Crystal; Symmetry; System; Functional; Remark; Result
β-trisilicon tetranitride; -; N-on-Si antisite (N_Si), charge -2, spin 1/2, about C1 symmetry, nucleus: N with 1 N at 1.43 Å and 2 Si at 1.73 to 1.78 Å, 1.43 Å from the atom with the most spin; r²SCAN on HSE06 geometries; in a test radical the isotropic part was over 25% off the all-electron value; "isotropic ¹⁴N hyperfine coupling a -0.22 MHz; axial ¹⁴N hyperfine coupling b (A∥ = a + 2b) 3.74 MHz"
2H-aluminium nitride; -; N interstitial paired with the H interstitial (N_i–H_i), charge -1, spin 1/2, about Cs symmetry, nucleus: N with 1 H at 1.01 Å and 3 Al at 1.78 to 1.95 Å, part of the defect, 2.0 Å from the atom with the most spin; DD-PBE0 on HSE06 geometries; this charge is never the stable one; "isotropic ¹⁴N hyperfine coupling a 109 MHz; axial ¹⁴N hyperfine coupling b (A∥ = a + 2b) 8.96 MHz; quadrupole coupling eQVzz/h of ¹⁴N 3.64 MHz; net spin on the atom (in its Voronoi cell) 0.175 electrons"
wurtzite gallium mononitride; #186; Ga-site B paired with Ga-site B (B_Ga–B_Ga), charge +1, spin 1/2, about C1 symmetry, nucleus: N with 1 B at 1.64 Å and 3 Ga at 1.99 to 2.01 Å, 2.49 Å from the atom with the most spin; r²SCAN on HSE06 geometries; in a test radical the isotropic part was over 25% off the all-electron value; "isotropic ¹⁴N hyperfine coupling a 18.6 MHz; axial ¹⁴N hyperfine coupling b (A∥ = a + 2b) 4.63 MHz"
Si2N2O; Cmc21; vacancy of O next to interstitial H, charge -2, spin 1/2, about C1 symmetry, nucleus: N with 3 Si at 1.68 to 1.89 Å, 1.89 Å from the atom with the most spin; HSE06; -; "isotropic ¹⁴N hyperfine coupling a 25.2 MHz; axial ¹⁴N hyperfine coupling b (A∥ = a + 2b) 1.84 MHz; quadrupole coupling eQVzz/h of ¹⁴N -2.02 MHz; field-gradient asymmetry η 0.11; net spin on the atom (in its Voronoi cell) 0.049 electrons; net s spin on the atom (in its PAW sphere) 0.008 electrons"